{"formula": "titanium dibromide", "case": "ultrathin sheet, ε = +2.4% along the shortest lattice translation, zero transverse strain", "xc": "DFT-r2SCAN", "IP [eV]": 4.54}
{"formula": "Sb2SeTe2", "case": "sheet", "xc": "DFT (LDA)", "remark": "doubtful", "IP [eV]": 5.61}
{"formula": "HfSnS2Se2", "case": "sheet", "xc": "DFT-r2SCAN", "remark": "doubtful", "IP [eV]": 6.32}
{"formula": "GeBi2Te4", "case": "ultrathin sheet, +3% in-plane biaxial strain", "xc": "DFT (LDA)", "remark": "doubtful", "IP [eV]": 5.67}
{"formula": "BiSbTe3", "case": "sheet", "xc": "DFT-PBEsol", "IP [eV]": 5.14}
{"formula": "boron antimonide", "case": "ultrathin sheet, +2% in-plane biaxial strain", "xc": "DFT-r2SCAN", "IP [eV]": 4.76}
{"formula": "CdBr2", "case": "sheet", "xc": "r²SCAN+rVV10", "IP [eV]": 7.59}
{"formula": "PbSb2Te4", "case": "ultrathin sheet", "xc": "DFT-PBEsol", "IP [eV]": 5.07}